Calculated properties

| compound | symmetry | system | theory | remark | result |
|---|---|---|---|---|---|
| Pb5S2Se2Te | R3m | -2% uniaxial strain along [0001] | r²SCAN | without LO-TO splitting | maximum zone-center phonon frequency (no LO-TO splitting) 221 cm-1 |
| CsBe4As3 | P4/mmm | - | PBEsol | without LO-TO splitting | maximum zone-center phonon frequency (no LO-TO splitting) 549 cm-1 |
| orthorhombic InGa6As5Sb2 | #44 | - | PET-OMat-S (machine-learned potential) | - | heat of formation -0.2 eV/atom |
| Zr2Pt2Se7Te | P3m1 | +1% uniaxial strain along [1-100] | rVV10 | - | atomic volume 25 Å³ per atom |